Task: estimate the HSE06 result for PdHgCs2Cl6 (I4/mmm, tetragonal).
Answer: calculated minimum vertical gap between the valence and conduction bands 3.05 eV, density 4.09 g/cm3 and energy relative to the most stable decomposition products 13 meV atom⁻¹

Task: estimate the HSE06 result for InSbBr6 (C2, monoclinic).
Answer: calculated minimum vertical gap between the valence and conduction bands 3.31 eV